Calculated properties

## VTi2ZrN4 (P2/m), +2% biaxial strain in the (010) plane
DFT (PBE) results
density of electronic states g(E) within roughly 0.2 eV on either side of the Fermi level: 0.402 states/eV per atom
spin polarisation of the electronic states near the Fermi level: -6.95 %
largest atomic spin magnetic moment: 1.439 μB

## Al2CuRh (P2/m), constrained to the NiCuAl2 lattice
DFT (PBEsol) results
density of electronic states g(E) within roughly 0.2 eV on either side of the Fermi level: 0.328 states/eV per atom
Fermi-surface average of vF: 7.134 10⁵ m/s

## MoN (P63/mmc)
DFT (r2SCAN) results
density of electronic states g(E) within roughly 0.2 eV on either side of the Fermi level: 0.352 states/eV per atom

## Zr3HfC2N2 (Cm), (001) in-plane biaxial strain of -3%
DFT (LDA) results
remark: doubtful: the k-mesh, or the interpolation on it, may be too coarse
density of electronic states g(E) within roughly 0.2 eV on either side of the Fermi level: 0.248 states/eV per atom

## FeRhPdNi (Pmmm)
DFT (PBEsol) results
density of electronic states g(E) within roughly 0.2 eV on either side of the Fermi level: 0.764 states/eV per atom
Fermi-surface average of vF: 3.631 10⁵ m/s
spin polarisation of the electronic states near the Fermi level: -8.48 %
largest atomic spin magnetic moment: 3.105 μB

## LuPtSn (P-62m), +1% biaxial strain in the (0001) plane
SCAN results
density of electronic states g(E) within roughly 0.2 eV on either side of the Fermi level: 0.308 states/eV per atom

## Fe5Co2Pd2Ni (Amm2), -1% uniaxial strain along [100]
DFT (PBEsol) results
density of electronic states g(E) within roughly 0.2 eV on either side of the Fermi level: 0.840 states/eV per atom
spin polarisation of the electronic states near the Fermi level: -61.92 %
largest atomic spin magnetic moment: 2.772 μB
elastic strain energy: 0.695 meV atom⁻¹
uniaxial stress (tension positive): -1.819 GPa

## VSnS4 (C2/m)
DFT (LDA) results
density of electronic states g(E) within roughly 0.2 eV on either side of the Fermi level: 0.527 states/eV per atom
spin polarisation of the electronic states near the Fermi level: 17.12 %
largest atomic spin magnetic moment: 0.321 μB

## Cu3Ni (Pmm2)
rSCAN results
density of electronic states g(E) within roughly 0.2 eV on either side of the Fermi level: 0.506 states/eV per atom

## SnSeTe, 2D sheet
DFT (PBEsol) results
density of electronic states g(E) within roughly 0.2 eV on either side of the Fermi level: 0.617 states/eV per atom

## TbAg2Ga (Fm-3m)
DFT (PBE) results
density of electronic states g(E) within roughly 0.2 eV on either side of the Fermi level: 0.327 states/eV per atom
Fermi-surface average of vF: 7.072 10⁵ m/s
spin polarisation of the electronic states near the Fermi level: -17.25 %
largest atomic spin magnetic moment: 6.085 μB

## Ag2As2S3Te3 (Cm)
LAK results
density of electronic states g(E) within roughly 0.2 eV on either side of the Fermi level: 0.346 states/eV per atom

## AlNiCoTa (P4mm)
DFT (PBEsol) results
density of electronic states g(E) within roughly 0.2 eV on either side of the Fermi level: 0.671 states/eV per atom
Fermi-surface average of vF: 3.562 10⁵ m/s

## In3Mg2As3 (P4mm)
DFT (PBEsol) results
remark: doubtful
density of electronic states g(E) within roughly 0.2 eV on either side of the Fermi level: 0.365 states/eV per atom

## CoMnBe2 (Fm-3m)
DFT (PBE) results
density of electronic states g(E) within roughly 0.2 eV on either side of the Fermi level: 0.397 states/eV per atom
Fermi-surface average of vF: 4.624 10⁵ m/s
spin polarisation of the electronic states near the Fermi level: -26.80 %
largest atomic spin magnetic moment: 2.630 μB

## TaMnS4 (P-6m2), under an applied pressure of 0.5 GPa
DFT (PBEsol) results
density of electronic states g(E) within roughly 0.2 eV on either side of the Fermi level: 0.684 states/eV per atom
spin polarisation of the electronic states near the Fermi level: 31.54 %
largest atomic spin magnetic moment: 1.356 μB